First-principles data

When Sc2Co2In (Immm) is calculated with r²SCAN + spin-orbit coupling, the MCA constant is 0.070 MJ/m³ and the MCA energy is 0.019 meV per magnetic atom.
We ran r²SCAN + spin-orbit coupling on CoPd2 (Immm) and found that its MCA constant is 1.38 MJ/m³, its MCA energy is 0.36 meV per magnetic atom, its magnetocrystalline anisotropy field μ₀H_A is 4.6 T, its magnetic hardness parameter is 1.73 and its BH_max limit is 116 kJ/m³.
When Mn2Co4GaGe (R-3m) is calculated with r²SCAN + spin-orbit coupling, the MCA constant is -0.014 MJ/m³ and the MCA energy is -0.0013 meV per magnetic atom.
We ran r²SCAN + spin-orbit coupling on Co6AgP4 (P-6m2) and found that its MCA constant is -0.016 MJ/m³ and its MCA energy is -0.0041 meV per magnetic atom.
We ran r²SCAN + spin-orbit coupling on Zr2Co3Ru (P63/mmc) and found that its MCA constant is -0.58 MJ/m³ and its MCA energy is -0.11 meV per magnetic atom.
We ran r²SCAN + spin-orbit coupling on ordered V2In0.5Al0.5 (P4/mmm) and found that its MCA constant is 0.077 MJ/m³ and its MCA energy is 0.011 meV per magnetic atom.
We ran r²SCAN + spin-orbit coupling on Cr2AlB2 (P4/mbm) and found that its MCA constant is 0.23 MJ/m³ and its MCA energy is 0.033 meV per magnetic atom.
We ran r²SCAN + spin-orbit coupling on Ti6Fe5Ir (Cmmm) and found that its MCA constant is 0.63 MJ/m³ and its MCA energy is 0.13 meV per magnetic atom.
When MnCu2Au2 (C2/m) is calculated with r²SCAN + spin-orbit coupling, the MCA constant is 0.72 MJ/m³, the MCA energy is 0.33 meV per magnetic atom and the magnetocrystalline anisotropy field μ₀H_A is 2.7 T.
We ran r²SCAN + spin-orbit coupling on Fe2Pd6Au (C2/m) and found that its MCA constant is 0.19 MJ/m³, its MCA energy is 0.077 meV per magnetic atom and its magnetocrystalline anisotropy field μ₀H_A is 0.63 T.
When MnFeCo14 (Cmmm) is calculated with r²SCAN + spin-orbit coupling, the MCA constant is 0.27 MJ/m³, the MCA energy is 0.019 meV per magnetic atom, the magnetocrystalline anisotropy field μ₀H_A is 0.31 T, the magnetic hardness parameter is 0.27 and the BH_max limit is 460 kJ/m³.
We ran r²SCAN + spin-orbit coupling on LaCo2 (P6/mmm) and found that its MCA constant is -0.70 MJ/m³ and its MCA energy is -0.13 meV per magnetic atom.
We ran r²SCAN + spin-orbit coupling on Fe7Co (C2/m) and found that its MCA constant is 0.29 MJ/m³, its MCA energy is 0.021 meV per magnetic atom, its magnetocrystalline anisotropy field μ₀H_A is 0.28 T, its magnetic hardness parameter is 0.24 and its BH_max limit is 512 kJ/m³.
When CrCo2 (Cmcm) is calculated with r²SCAN + spin-orbit coupling, the MCA constant is 0.63 MJ/m³, the MCA energy is 0.045 meV per magnetic atom, the magnetocrystalline anisotropy field μ₀H_A is 1.5 T, the magnetic hardness parameter is 0.83 and the BH_max limit is 229 kJ/m³.
When Ta2Fe6B (I4/mmm) is calculated with r²SCAN + spin-orbit coupling, the MCA constant is -0.91 MJ/m³ and the MCA energy is -0.10 meV per magnetic atom.
When NiPd4Al (Cmmm) is calculated with r²SCAN + spin-orbit coupling, the MCA constant is 0.17 MJ/m³ and the MCA energy is 0.086 meV per magnetic atom.
We ran r²SCAN + spin-orbit coupling on CrNi15Sb4 (P4/mmm) and found that its MCA constant is -0.065 MJ/m³ and its MCA energy is -0.10 meV per magnetic atom.
When ZrRhPt6 (P4/mmm) is calculated with r²SCAN + spin-orbit coupling, the MCA constant is 1.84 MJ/m³ and the MCA energy is 1.4 meV per magnetic atom.
We ran r²SCAN + spin-orbit coupling on Nb2Cr3Ir (P63/mmc) and found that its MCA constant is 2.13 MJ/m³ and its MCA energy is 0.39 meV per magnetic atom.
We ran r²SCAN + spin-orbit coupling on V2Co9Ga (P4/mmm) and found that its MCA constant is -0.54 MJ/m³ and its MCA energy is -0.041 meV per magnetic atom.
When Ca3FeN3 (Cmcm) is calculated with r²SCAN + spin-orbit coupling, the MCA constant is 0.089 MJ/m³ and the MCA energy is 0.059 meV per magnetic atom.
We ran r²SCAN + spin-orbit coupling on Ni4CuZn2 (Immm) and found that its MCA constant is 0.23 MJ/m³, its MCA energy is 0.058 meV per magnetic atom, its magnetocrystalline anisotropy field μ₀H_A is 2.5 T, its magnetic hardness parameter is 2.29 and its BH_max limit is 11 kJ/m³.
We ran r²SCAN + spin-orbit coupling on V4Cr3Fe (P4/mmm) and found that its MCA constant is 0.061 MJ/m³ and its MCA energy is 0.0048 meV per magnetic atom.
When VSnSb (Fmmm) is calculated with r²SCAN + spin-orbit coupling, the MCA constant is 0.25 MJ/m³ and the MCA energy is 0.098 meV per magnetic atom.